First-principles data

Task: estimate the r2SCAN result for SrIn2Al2 in #139.
Answer: principal component of the electric field gradient at the strontium site 1.59 ×10²¹ V/m², asymmetry parameter of the electric field gradient at Sr 0.00, magnitude of C_Q(Sr) 11.8 MHz, highest ν_NQR(Sr) 1.96 MHz, principal component of the electric field gradient at the aluminum site -1.62 ×10²¹ V/m² and asymmetry parameter of the electric field gradient at Al 0.00

Task: estimate the r2SCAN+U result for LaFe4Cm3O12 in #6.
Answer: principal component of the electric field gradient at the lanthanum site -11.5 ×10²¹ V/m², asymmetry parameter of the electric field gradient at La 0.34, magnitude of C_Q(La) 57.2 MHz and highest ν_NQR(La) 12.1 MHz